Calculated properties

rev-vdW-DF2//r2SCAN+rVV10 run on H-covered 3C-SiC(001)-2×1, reaction H* + H* → H2(g) (recombinative desorption) at the two atoms of one dimer (Si-H and Si-H), 1.52 nm² cell (remark: r2SCAN+rVV10 missed its lab check on barriers; a higher saddle may lie on the way; other bonds change too) finished: activation barrier = 3.31 eV, reverse barrier (from the adsorbed products) = 0.51 eV
HSE06-D3(BJ)//r2SCAN+rVV10 with a CCSD(T) cluster correction run on β-Si3N4(0001) with NH2 and NH coverages of 6.0 and 6.0 nm⁻², etch step (*N)2(*NH)Si(OH) + HCl(g) → (*N)2(*NH)SiCl + H2O(g) (HCl replacing OH), supercell cross-section 1.50 nm² (remark: r2SCAN+rVV10 missed its lab check on barriers; a higher saddle may lie on the way; a proton is already shared or passed in the adsorbed state) finished: activation barrier (from the adsorbed state) = 2.48 eV
HSE06-D3(BJ)//r2SCAN+rVV10 with a ωB97M-V cluster correction run on Si0.5Ge0.5(100) with coadsorbed OH (on every dimer Si) and H (on every dimer Ge) in an alternating-side pattern along the row, etch step (*Ge)2(*GeH)Si(OH) + HF(g) + HF(g) → (*Ge)(*GeH)SiF(OH) + *GeH + HF(g) (HF breaking the Si-Ge back bond, with a second HF as the proton's relay), Si center, neighbors before reaction O (1.66 Å), Ge (2.39 Å), Ge (2.39 Å) and Ge (2.46 Å), scission of the 2.39 Å bond, 1.22 nm² cell (remark: r2SCAN+rVV10 missed its lab check on barriers; one random arrangement of the alloy) finished: activation barrier (from the adsorbed state) = 1.74 eV, transition-state energy (relative to the separated reactants) = 0.45 eV, reverse barrier (from the adsorbed products) = 1.46 eV
ωB97M-V//r2SCAN+rVV10 run on (10-14) MgCl2, ligand transfer Cl* + HI → I* + HCl, which hands I to a top Mg atom (originally bonded to 5 Cl), 1.56 nm^2 surface supercell (remark: r2SCAN+rVV10 missed its lab check on barriers; a lower path may exist; the saddle may be that of another motion) finished: activation barrier (from the adsorbed state) = 0.85 eV, transition-state energy (relative to the separated reactants) = 0.49 eV, reverse barrier (from the adsorbed products) = 0.24 eV
rev-vdW-DF2//r2SCAN+rVV10 run on otherwise hydrogen-terminated Ge(001) 2x1 surface, reaction SiHCl3(g) → SiHCl2* + Cl* (dissociative adsorption; SiHCl2 goes to the Ge atom and Cl to the Sn atom) at the two atoms of one dimer (bare Ge and bare Sn), periodic surface cell, 2.56 nm² (remark: r2SCAN+rVV10 missed its lab check on barriers) finished: activation barrier (from the adsorbed state) = 0.68 eV, transition-state energy (relative to the separated reactants) = 0.28 eV, reverse barrier = 1.41 eV, overall barrier (largest rise from any state to a later one) = 0.68 eV
HSE06-D3(BJ)//r2SCAN+rVV10 run on fivefold site on the (01-12) surface of GaF3, ligand transfer F* + HI → I* + HF, which hands I to a top Ga atom (originally bonded to 5 F), 2.01 nm^2 surface supercell (remark: r2SCAN+rVV10 missed its lab check on barriers; a barrierless path may exist; a lower path may exist; the saddle may be that of another motion) finished: activation barrier (from the adsorbed state) = 0.76 eV, transition-state energy (relative to the separated reactants) = -0.14 eV, reverse barrier (from the adsorbed products) = 0.02 eV
rev-vdW-DF2//r2SCAN+rVV10 run on α-Al2O3(0001) bearing 15.3 bridging OH per nm² (hydroxylated), reaction O-H* + TiF4 → O-TiF3* + HF (first ligand exchange), slab area 1.37 nm² per cell (remark: r2SCAN+rVV10 missed its lab check on barriers) finished: activation barrier (from the adsorbed state) = 0.35 eV, transition-state energy (relative to the separated reactants) = -0.59 eV, reverse barrier (from the adsorbed products) = 0.94 eV, overall barrier (largest rise from any state to a later one, desorption included) = 0.79 eV
r2SCAN+rVV10 run on a-GeO2, reaction Ge-O + HBr → Ge-Br + H-O of one molecule with one Ge-O bond, via the lowest-energy TS located among the bonds studied (remark: barely checked against measurements; a learned potential made the glass; probably about 0.2 eV too low, to judge by coupled cluster on molecules; the attacked bond doesn't fully break; a higher saddle may lie on the way) finished: activation barrier (from the molecule's lowest state beside the bond) = 0.15 eV